One impact of a neutral 25 eV Ar atom on clean Si(100) surface with the p(2×2) buckled-dimer reconstruction (impact at θ_i = 55°, aimed 0.80 Å off the topmost Si and 1.31 Å off Si lying 1.4 Å below the top, slab held at 0 K, depths counted downward from the highest host atom, negative above it) was studied in r2SCAN molecular dynamics (remark: one trajectory, not a mean), where its depth of the projectile at t = 1.2 fs equals -2.63 Å, its depth of the projectile at t = 7.1 fs equals -2.25 Å, its depth of the projectile at t = 13.1 fs equals -1.88 Å, its depth of the projectile at t = 19.2 fs equals -1.52 Å, its depth of the projectile at t = 26 fs equals -1.19 Å and its depth of the projectile at t = 34.2 fs equals -1.04 Å.
Within r2SCAN molecular dynamics, one impact of a neutral 25 eV Ar atom on α-quartz SiO2(0001) with 9.7 geminal silanols per nm², after adding 2.8 HCl per nm² (incident along the normal, on a line that passes 1.88 Å from Cl 2.1 Å above the top and 0.48 Å from H 0.6 Å above the top, slab at 0 K, depths below the host's highest atom, negative above it) (remark: one trajectory, not a mean) is found to have a depth of the projectile at t = 1.2 fs of -5.31 Å, a depth of the projectile at t = 7.1 fs of -4.66 Å, a depth of the projectile at t = 13 fs of -4.01 Å, a depth of the projectile at t = 19 fs of -3.37 Å, a depth of the projectile at t = 25.1 fs of -2.75 Å and a depth of the projectile at t = 31.5 fs of -2.13 Å.
Within r2SCAN molecular dynamics, one impact of a neutral 25 eV He atom on bare (100) face of W (normal incidence, impact parameters 1.86 and 1.99 Å to two top-layer W atoms, slab at 0 K, depth measured from the topmost host atom, positive inward) (remark: one trajectory, not a mean) is found to have a depth of the projectile at t = 0.4 fs of -2.97 Å, a depth of the projectile at t = 2.3 fs of -2.32 Å, a depth of the projectile at t = 4.1 fs of -1.67 Å, a depth of the projectile at t = 6 fs of -1.02 Å, a depth of the projectile at t = 8 fs of -0.37 Å and a depth of the projectile at t = 10 fs of 0.27 Å.